First-principles data

With TASK, we obtain for a Se vacancy with added F near the interface of amorphous HfO2 on monolayer WSe2 (d = 1.6 Å from interface 1 into ML WSe2) (remark: one site in one model; includes a wider rearrangement of the stack; its depth differs with its charge; the same calculation in HSE06 missed its lab check) a +1/-1 transition energy above the valence-band top of single-layer WSe2 of 0.27 eV.